Simulation summary

Formula, Symmetry, Case, Functional, Electronic density of states near the Fermi level (within about 0.4 eV) [states/eV per atom], Energy per atom referenced to the R-3m atomic arrangement [meV per atom]
IrCo2AgAl4, "C2/m, #12", C2/m order, PBEsol, 0.460, -5.563